Calculated properties

Within HSE06 configuration-coordinate curves, with band edges from PBE+U shifted to HSE06, barium in Ga24In12N36 of thickness 10 nm is found to have a barrier to electron capture of 0.109 eV. Ba in 30 nm of Al6Ga16In14N36 was studied in HSE06 configuration-coordinate curves, with band edges from PBE+U shifted to HSE06, where its barrier to electron capture equals 0.119 eV. barium in Al5Ga17In14N36 of thickness 8 nm was studied in HSE06 configuration-coordinate curves, with band edges from PBE+U shifted to HSE06, where its barrier to electron capture equals 0.113 eV. strontium in Ga22In14N36 of thickness 4 nm was studied in HSE06 configuration-coordinate curves, with band edges from PBE+U shifted to HSE06, where its barrier to electron capture equals 0.213 eV. Within HSE06 configuration-coordinate curves, with band edges from PBE+U shifted to HSE06, Li–O in 4 nm of Ga21In15N36 is found to have a barrier to electron capture of 0.125 eV. calcium in Ga18In18N36 of thickness 10 nm was studied in HSE06 configuration-coordinate curves, where its barrier to electron capture equals 0.212 eV.